DFT results

formula, space group, case, theory, result, observed
Be3HgTe4, P-43m, "+3% biaxial strain in the (110) plane, other dimensions held", DFT (PBEsol), "energy relative to the unstrained cell 17.27 meV/atom; mean in-plane stress, positive in tension 3.481 GPa", -
ZrSiC2, P3m1, -, DFT (PBEsol), formation energy -0.01 eV per atom, -
CaZn2WO6, R3, -, DFT (r2SCAN), formation energy -2.26 eV per atom, -
GeSi7C8, R3m, -, DFT (r2SCAN), formation energy -0.26 eV per atom, -
PtSeTe, C2/m, under +1.5% shear between [010] and [001], rVV10, computed band gap 0.00 eV, -
InS, Pnnm, ε_biax = -1.2% in the (100) plane, PBEsol on HSE06 bands+SOC, "electron mobility at 300 K (mean over directions) 90.39 cm²/(V s); electron mobility at 300 K (in the strained plane, on average) 114.5 cm²/(V s); electron mobility at 300 K (normal to the strained plane) 42.08 cm²/(V s); hole mobility at 300 K (mean over directions) 54.10 cm²/(V s); hole mobility at 300 K (in the strained plane, on average) 41.59 cm²/(V s); hole mobility at 300 K (normal to the strained plane) 79.11 cm²/(V s)", "unstrained InS (orthorhombic, Pnnm): electron mobility = 50 cm²/(V s)"
V2Ir3Sn, P4/mmm, -, r²SCAN+SOC, volume 14.8 Å³ per atom, -
BeCd2O3, Imm2, ε_biax = -0.8% in the (001) plane, hybrid DFT (HSE06), "computed smallest direct gap 1.947 eV; energy relative to the unstrained cell 0.588 meV/atom; mean in-plane stress, positive in tension -0.966 GPa", -